First-principles data

[r2SCAN+rVV10] perovskite SrZrO3 with 2 La substituting for Sr and 1 Sr vacancy per 8 formula units, lowest arrangement found, stress-free, space group Pm (remark: not checked against measurements): maximum displacement of oxygen atoms from their ideal sites = 0.58 angstrom